First-principles data

When the reaction O-VCl3* + NH3 → O-VCl2(NH2)* + HCl (co-reactant's ligand exchange; following O-H* + VCl4 → O-VCl3* + HCl; the grafted V is bonded to one O and one OH of the surface) on α-cristobalite SiO2(101) with 4.9 single silanols per nm² (1.63 nm² cell) is calculated with HSE06-D3(BJ)//r²SCAN+rVV10 with a ωB97M-V cluster correction (remark: not checked against measurements), the adsorption energy before reaction (negative if bound) is -1.32 eV, the reaction energy (from the separated reactants to the separated products) is 0.49 eV, the reaction energy (from the separated reactants to the adsorbed products, before desorption) is 0.27 eV and the desorption energy of the gaseous product is 0.22 eV. We ran RPBE//r²SCAN+rVV10 on the reaction Al-N-H* + Si2Cl6 → Al-N-Si(SiCl3)Cl2* + HCl (next cycle's ligand exchange; following N-H* + AlMe3 → N-AlMe2* + CH4 and then N-AlMe2* + NH3 → N-AlMe(NH2)* + CH4 and then N-AlMe(NH2)* + NH3 → N-Al(NH2)2* + CH4; the grafted Al is bonded to one N and two NH2 of the surface; SiCl3 = trichlorosilyl) on (0001)-oriented beta-Si₃N₄ with surface concentrations of 6.0 NH₂/nm2 and 6.0 NH/nm2 (cell area 1.50 nm²) (remark: not checked against measurements) and found that its adsorption energy before reaction (negative if bound) is -0.41 eV, its reaction energy (from the separated reactants to the separated products) is 0.10 eV, its reaction energy (from the separated reactants to the separated products, at the best site found) is 0.03 eV, its reaction energy (from the separated reactants to the adsorbed products, before desorption) is -0.15 eV and its desorption energy of the gaseous product is 0.25 eV.